Within HSE06, Mo2Cr3Fe (R-3m) is found to have a density of states within about 0.4 eV of the Fermi level of 0.754 states/eV per atom.
TaMo3Se7Cl (Cm) (far pair) was studied in HSE06+D3(BJ), where its density of states within about 0.4 eV of the Fermi level equals 0.221 states/eV per atom.
Neutral Vac_Pd in PdS (P-3m1) (36-atom supercell at +2% (0001) epitaxial strain) was studied in TPSS, where its density of states within about 0.4 eV of the Fermi level equals 0.598 states/eV per atom.
Sb substituting for Co in Co2AlSi2 (P-3m1) (1 in 12) was studied in HSE06, where its density of states within about 0.4 eV of the Fermi level equals 0.175 states/eV per atom.
Within r²SCAN+SOC, La3InO (R-3m) is found to have a density of states within about 0.4 eV of the Fermi level of 0.678 states/eV per atom.
Within PBEsol, neutral Si_Ni (site 3 of 3) in Ca2Ni4InSi3 (P-4m2) (periodic cell with 30 atoms) is found to have a density of states within about 0.4 eV of the Fermi level of 0.528 states/eV per atom.
Y_Au in A15 Ta3Au (1 out of 8) was studied in HSE12, where its density of states within about 0.4 eV of the Fermi level equals 0.717 states/eV per atom.
Within WC, SnGe11 (Pm) is found to have a density of states within about 0.4 eV of the Fermi level of 0.056 states/eV per atom.
Within HSEsol, Ca4Sn2N (I41/amd) is found to have a density of states within about 0.4 eV of the Fermi level of 0.398 states/eV per atom.
Within PBEsol, Zn substituting for Fe in Mn3FeAl4 (P4/mmm) (1 in 4) is found to have a density of states within about 0.4 eV of the Fermi level of 0.699 states/eV per atom, a spin polarisation near the Fermi level of -30.32 %, a net spin moment of the cell of 26.69 μB and a largest spin moment on one atom of 2.290 μB.
Within SG4, Ti3CuZn2CdSi2 (Amm2) is found to have a density of states within about 0.4 eV of the Fermi level of 0.767 states/eV per atom.
Within LDA, Zr3TaTe8 (R-3m) is found to have a density of states within about 0.4 eV of the Fermi level of 0.456 states/eV per atom.